DFT results

Within DFT (PBEsol), LaNi₂Si [#166] is found to have a density of states within about 0.2 eV of the Fermi level of 0.706 states/eV per atom and a mean Fermi velocity of 4.258 10⁵ m/s.
Within DFT (PBEsol), a slab cut parallel to the (001) plane of WSi₂ (thickness ≈ 8 Å) is found to have a density of states within about 0.2 eV of the Fermi level of 0.585 states/eV per atom.
Within r2SCAN meta-GGA, a (010)-oriented surface of TaWSi₄ [#65] (12.0 Å thick film) is found to have a density of states within about 0.2 eV of the Fermi level of 0.331 states/eV per atom.
Within r2SCAN meta-GGA, TiIrSi2 [P21/m] is found to have a density of states within about 0.2 eV of the Fermi level of 0.484 states/eV per atom.